Ca-Ge co-doped wurtzite AlN with 8.33% Ca and 8.33% Ge on the cation sites, stress-free, one quasi-random Al40Ca4Ge4N48 cell; r²SCAN+rVV10 (remark: not checked against measurements); lattice constant a: 3.157 Å; c: 5.060 Å
amorphous In-Zn mixed oxide with a molar In-to-Zn ratio of 1:3, Zn atom (bonded to 4 O; 3.82 Å from the defect) at an O vacancy (charge 0; the missing O was bonded to 1 In and 3 Zn; nearest metals Zn at 1.6 Å, Zn at 1.8 Å, In at 1.9 Å, Zn at 3.1 Å and Zn at 3.2 Å); r²SCAN (remark: such values missed their lab check; a learned potential made the glass; it may ionize in a larger cell); C_Q(⁶⁷Zn): -16.9 MHz; electric field gradient asymmetry parameter: 0.83
gas-phase dissociation GeH3(tBu) → GeH2(tBu) + H; CCSD(T)//ωB97X-D3(BJ) (remark: not checked against measurements); bond dissociation energy D_0: 3.62 eV
adsorbate-free Cu2O(111), ordered monolayer of the phosphonic acid C11H23O3P (R-PO(OH)2 → RPO3H* + H*, R = undec-10-enyl, H* on a surface anion), 4.84 molecules per nm², 3 per cell; optB88-vdW on rev-vdW-DF2 geometries (remark: not checked against measurements; a non-stoichiometric surface may be more stable; not every molecule is bonded to the surface; protons moved, so the layer isn't quite the equation's product; includes a rearrangement of the surface); energy of reaction per attached molecule starting from the unfunctionalised substrate and the gas (negative if downhill): -3.23 eV
amorphous InGaZnO4, In atom (with a share of the trapped electrons; neighbours O at 2.10, 2.13 and 2.14 Å; nearest metal In at 2.79 Å; 2.74 Å from the defect) at interstitial H (charge -1; as a hydroxyl; nearest metals Zn at 2.4 Å, Ga at 2.5 Å, Ga at 2.5 Å, In at 2.7 Å and Zn at 3.2 Å); r²SCAN (remark: not checked against measurements; a learned potential made the glass; metals trap two of the electrons, and in HSE06 such forms are almost never as stable as charge +1; includes a lasting rearrangement of the glass; without the cell's charged background, about 0.2 eV higher per unit of positive charge; with the core hole its sign may differ); initial-state ΔBE(In 1s) vs. the In mean in the defect-free film: 0.21 eV; initial-state In 1s core-level binding energy shift relative to the same atom in the defect-free structure: 0.45 eV
TiN(111) surface with a full O monolayer at bulk-continuation N sites, one in three O present as O-H, tricarbonyl(trimethylenemethane)ruthenium adsorbed, 0.93 nm² cell, gas at 10 Pa; transition-state theory on optB88-vdW//r²SCAN+rVV10 (remark: not checked against measurements); log10(θ) at adsorption-desorption equilibrium for the intact molecule, 250 °C, reactions ignored: -6.4
Ruddlesden-Popper Sr3Ti2O7 with 2 La for Sr and 2 Na for Sr in 2 formula units, lowest arrangement found, stress-free, space group Cc, the ideal Ruddlesden-Popper cell's axes a ≤ b; PBEsol on r²SCAN+rVV10 geometries (remark: not checked against measurements); site-averaged aa component of the Na Born effective charge tensor: 1.09 e; mean Born effective charge Z*bb of Na: 1.09 e; Born effective charge along c averaged over all Na ions: 1.42 e; site-averaged aa component of the La Born effective charge tensor: 4.31 e; mean Born effective charge Z*bb of La: 4.31 e; Born effective charge along c averaged over all La ions: 3.31 e
Al3Cu2 (space group P-3m1), chlorine interstitial; r²SCAN (remark: not checked against measurements); formation energy relative to the most stable Cl site in the extreme Cu-rich limit, where a native defect has zero formation energy: 1.07 eV; formation energy relative to the most stable Cl site in the extreme Al-rich limit, where a native defect has zero formation energy: 1.38 eV; formation energy relative to the most stable Cl site, at the midpoint of the chemical potential range: 1.14 eV
interstitial O atom in a TiN(001)/amorphous HfO2/TiN(001) structure with 5.2 O/nm² added, 4.3 Å from the electrode's outer plane at interface 1, in the amorphous HfO2, 8.6×10¹³ per cm²; HSE (remark: one site in one model; includes a wider rearrangement of the stack; only one void was searched; not checked against measurements); formation energy with EF at the electrode Fermi level, relative to O2 molecules: -1.95 eV
borophosphosilicate glass (BPSG) with 3 B and 2 P atoms per 14 Si atoms (Si28B6P4O75 cell), reaction B-O + H2O → B-OH + H-O of one molecule with one B-O bond, at one 1.37 Å bond picked for a low transition state, with the attacked B bonded to 3 O, and the leaving O to 1 B and 1 Si at an angle of 123° to the bond, at the transition state; r²SCAN+rVV10 (remark: the glass is a bond-switching model); wavenumber of the imaginary mode with the remaining glass immobilised: 1115 cm^-1; r(B_attacked–O_leaving): 1.69 Å; B–O distance (attacked atom to the molecule's O): 1.45 Å; distance of the transferred hydrogen atom from the molecule's oxygen atom: 1.27 Å; distance between the leaving-group oxygen and the transferring hydrogen: 1.17 Å
β-gallium(III) oxide, substitutional phosphorus on the oxygen site, on the 4i site with 3 Ga neighbours at a mean 1.87 Å, with the pure elements as reservoirs; r²SCAN with HSE06 band edges (remark: not checked against measurements); E_form (EF at midgap): 5.07 eV; energetically most favorable charge state, Fermi level halfway between VBM and CBM: 1 e
the gas-phase abstraction BBr3 + H → BBr2 + HBr; transition-state theory with Eckart tunneling on ωB97M-V//ωB97X-D3(BJ); log10 of the per-collision reaction probability at 100 °C in the high-pressure limit: -12.5; log10 of the per-collision reaction probability at 200 °C in the high-pressure limit: -10.2; log10 of the per-collision reaction probability at 300 °C in the high-pressure limit: -8.7; log10 of the per-collision reaction probability at 400 °C in the high-pressure limit: -7.6
intermediate complex in the ligand exchange CuI + AlH3 → CuH + AlH2I in the gas phase, singlet, with both the old and the new bonds; ωB97X-D3(BJ); ΔS(298 K, 1 bar) relative to separated reactants: -128.9 J/(mol K); copper–aluminum interatomic distance for the additional bond joining the reactants: 2.44 Å; Cu-Al MBO (additional reactant–reactant bond): 0.38; sum of Hirshfeld atomic charges Σq over the fragment from reactant 1: 0.21 e
rhodium metal (space group Fm-3m), in tension along [100], other stresses relaxed; r²SCAN (remark: run without spin, though a magnetic state lies lower at the highest stress); transverse strain ε⊥ orthogonal to [010] and the load under an applied tensile strain of 1%: -0.3 %; transverse strain ε⊥ orthogonal to [010] and the load under an applied tensile strain of 2.5%: -0.7 %; transverse strain ε⊥ orthogonal to [010] and the load under an applied tensile strain of 5%: -1.3 %; transverse strain ε⊥ orthogonal to [010] and the load under an applied tensile strain of 7.5%: -1.9 %; transverse strain ε⊥ orthogonal to [010] and the load under an applied tensile strain of 10%: -2.5 %
hydroxylated m-ZrO2(-111) surface (4.5 bridging OH/nm²), MoO2Cl2 adsorbed on a full inhibitor layer of acetic acid (bound by AcOH + OH* → C2H3O2* + H2O; 4.5 per nm²), less one molecule per cell,, 1.33 nm² cell; transition-state theory on HSE06-D3(BJ)//r²SCAN+rVV10 (remark: not checked against measurements; with estimated vibrations); Arrhenius activation energy for molecular desorption (400 °C): 2.10 eV; log10 k_des (k_des in s⁻¹) for desorption of the intact molecule at 250 °C: -1.7; log10 k_des (k_des in s⁻¹) for desorption of the intact molecule at 400 °C: 2.9; log10 k_des (k_des in s⁻¹) for desorption of the intact molecule at 550 °C: 5.7
silicon-I, defect pair of a substitutional boron atom and a substitutional zinc atom, net spin 0 μB at charge -1 and 1 μB at charge -2; HSE (remark: the pair isn't bound at some charges; such barriers missed their lab check, and real ones can be far lower); ΔEb for electron capture, q = -1 (classical, from potential energy curves along the configuration coordinate): 0.00 eV; Marcus electron-capture barrier, q = -1: 0.00 eV